r2SCAN gives MgCrCl6 [R-3] a bulk modulus of 35 GPa.
PET-OMat-S (machine-learned potential) predicts that Hf2PdSi2 [Immm] has a bulk modulus of 153 GPa.
PBEsol gives RbNaSb2S4 [C2] a bulk modulus of 18 GPa.
PBEsol predicts that LaPdGaAl [R3m] has a bulk modulus of 86 GPa.
PET-MAD-S 1.6 (machine-learned potential) predicts that KGaPH [P3m1] has a bulk modulus of 41 GPa.
MACE-MPA-0 (machine-learned potential) gives Cu2NiCo [P4/mmm] a bulk modulus of 158 GPa.
HSE06 gives ZrCoGe [P4/nmm] a bulk modulus of 168 GPa.
PBEsol predicts that TiPd2Sn [I4/mmm] has a bulk modulus of 166 GPa.
PBEsol gives Co3Ni5 [P2/m] a bulk modulus of 236 GPa.
PBEsol gives In2Ga3BP6 [Pmm2] a bulk modulus of 86 GPa.
PBEsol predicts that Ti6InBi [Pm-3] has a bulk modulus of 118 GPa.
PBEsol gives Ga4CO4 [I-4] a bulk modulus of 106 GPa.